First-principles data

r2SCAN predicts that tetragonal Zr9Pd11 intermetallic (space group I4/m, No. 87) has a mean net atomic charge of Zr from Bader analysis of 1.65 e and a mean net atomic charge of Pd from Bader analysis of -1.35 e.
r2SCAN gives orthorhombic SrAgAl intermetallic (space group Pnma, No. 62) a mean net atomic charge of Sr from Bader analysis of 1.31 e, a mean net atomic charge of Ag from Bader analysis of -1.46 e and a mean net atomic charge of Al from Bader analysis of 0.15 e.
r²SCAN+rVV10 gives tetragonal Rb2AsI5 (space group I4mm, No. 107) a mean net atomic charge of Rb from Bader analysis of 0.85 e, a mean net atomic charge of As from Bader analysis of 0.62 e and a mean net atomic charge of I from Bader analysis of -0.47 e.
r2SCAN gives monoclinic K3LiSiO4 (space group P2_1/c, No. 14) a mean net atomic charge of K from Bader analysis of 0.84 e, a mean net atomic charge of Li from Bader analysis of 0.88 e, a mean net atomic charge of Si from Bader analysis of 3.27 e and a mean net atomic charge of O from Bader analysis of -1.67 e.
r2SCAN gives ZnGa3As4 (space group I-42m) a mean net atomic charge of Zn from Bader analysis of 0.55 e, a mean net atomic charge of Ga from Bader analysis of 0.72 e and a mean net atomic charge of As from Bader analysis of -0.68 e.
r2SCAN predicts that monoclinic TiFe6Al5 intermetallic (space group C2/m, No. 12) has a mean net atomic charge of Ti from Bader analysis of 1.32 e, a mean net atomic charge of Fe from Bader analysis of -1.57 e and a mean net atomic charge of Al from Bader analysis of 1.62 e.
r²SCAN+rVV10 predicts that BiTaTe2 (space group P1) has a mean net atomic charge of Bi from Bader analysis of 0.21 e, a mean net atomic charge of Ta from Bader analysis of 1.06 e and a mean net atomic charge of Te from Bader analysis of -0.64 e.
r2SCAN gives tetragonal IrAuZn2 intermetallic (space group P4/mmm, No. 123) a mean net atomic charge of Ir from Bader analysis of -0.71 e, a mean net atomic charge of Au from Bader analysis of -0.55 e and a mean net atomic charge of Zn from Bader analysis of 0.63 e.
r²SCAN+rVV10 predicts that rhombohedral SrLaRh intermetallic (space group R-3m, No. 166) has a mean net atomic charge of Sr from Bader analysis of 0.94 e, a mean net atomic charge of La from Bader analysis of 0.95 e and a mean net atomic charge of Rh from Bader analysis of -1.89 e.
r2SCAN gives Li4PdGeO6 (space group C2) a mean net atomic charge of Li from Bader analysis of 0.90 e, a mean net atomic charge of Pd from Bader analysis of 1.44 e, a mean net atomic charge of Ge from Bader analysis of 2.48 e and a mean net atomic charge of O from Bader analysis of -1.25 e.
r²SCAN+rVV10 predicts that monoclinic sodium barium tantalum sulfide (NaBaTaS4) (space group P2_1/c, No. 14) has a mean net atomic charge of Na from Bader analysis of 0.88 e, a mean net atomic charge of Ba from Bader analysis of 1.52 e, a mean net atomic charge of Ta from Bader analysis of 2.06 e and a mean net atomic charge of S from Bader analysis of -1.12 e.
r2SCAN predicts that beta2-Na2ThF6 has a mean net atomic charge of Na from Bader analysis of 0.91 e, a mean net atomic charge of Th from Bader analysis of 3.03 e and a mean net atomic charge of F from Bader analysis of -0.81 e.
r²SCAN+rVV10 gives monoclinic Hg3SbI3 (space group Pm, No. 6) a mean net atomic charge of Hg from Bader analysis of 0.21 e, a mean net atomic charge of Sb from Bader analysis of 0.40 e and a mean net atomic charge of I from Bader analysis of -0.34 e.
r2SCAN gives tetragonal Ca2MgRh4Ga3 intermetallic (space group P-4m2, No. 115) a mean net atomic charge of Ca from Bader analysis of 1.44 e, a mean net atomic charge of Mg from Bader analysis of 1.50 e, a mean net atomic charge of Rh from Bader analysis of -1.22 e and a mean net atomic charge of Ga from Bader analysis of 0.16 e.
r2SCAN gives La5Pd2Al (space group I4/mcm) a mean net atomic charge of La from Bader analysis of 1.01 e, a mean net atomic charge of Pd from Bader analysis of -1.65 e and a mean net atomic charge of Al from Bader analysis of -1.77 e.
r2SCAN gives monoclinic Lu5Ir2 intermetallic (space group C2/c, No. 15) a mean net atomic charge of Lu from Bader analysis of 1.22 e and a mean net atomic charge of Ir from Bader analysis of -3.05 e.